[HSE06 on r²SCAN geometries] amorphous gallium zinc oxide with an atomic Ga:Zn ratio of 1:1, Ga atom (bonded to 4 O at 1.81 to 1.90 Å) (the lower in coupling of 2 such), pristine, quenched model 4 (remark: such values missed their lab check; a learned potential made the glass): ⁷¹Ga QCC (C_Q) = 16.0 MHz
[HSE06 on r²SCAN geometries] amorphous InGaZnO_x (In/Ga/Zn molar ratio 2/3/1), Ga atom (bonded to 5 O at 1.81 to 2.02 Å), pristine, quenched model 3 (remark: such values missed their lab check; a learned potential made the glass): ⁷¹Ga QCC (C_Q) = -12.6 MHz
[r2SCAN] amorphous InGaZnO_x (In/Ga/Zn molar ratio 3/2/1), Ga atom (with a share of the trapped electrons; neighbours O at 1.92, 1.94 and 1.96 Å; nearest metal In at 2.70 Å; 2.84 Å from the defect) at an O vacancy holding one H (charge -1; as H on metal; the missing O was bonded to 1 In and 2 Ga; nearest metals Ga at 1.8 Å, In at 2.4 Å, Ga at 2.8 Å, In at 3.4 Å and Ga at 3.5 Å) (remark: such values missed their lab check; a learned potential made the glass; it may ionize in a larger cell; metals trap two of the electrons, and in HSE06 such forms are almost never as stable as charge +1): ⁷¹Ga QCC (C_Q) = -18.7 MHz, EFG tensor asymmetry = 0.88
[LAK on r²SCAN geometries] amorphous InGaZnO_x (In/Ga/Zn molar ratio 1/3/2), Ga atom (bonded to 5 O; 3.41 Å from the defect) at an O vacancy holding one H (charge +1; as H on metal; the missing O was bonded to 1 Ga and 3 Zn; nearest metals Zn at 1.9 Å, Zn at 1.9 Å, Ga at 2.4 Å, Zn at 3.0 Å and Ga at 3.4 Å) (remark: such values missed their lab check; a learned potential made the glass): ⁷¹Ga QCC (C_Q) = -8.7 MHz